{"formula": "dissociation of adsorbed Rh(cyclo[CH₂CHCHCHCHCH]) into Rh* and cyclo[CH₂CHCHCHCHCH]* on Rh(211)", "xc": "rev-vdW-DF2", "remark": "this method puts whole depositions too far uphill", "reaction energy at infinite separation of the adsorbed species [eV]": 0.07}